Simulation summary

LuAgPb [P63mc] by PBEsol → electron-phonon-coupling-weighted log-average phonon energy 8.2 meV, electron–phonon coupling constant times mean square phonon energy 13 meV²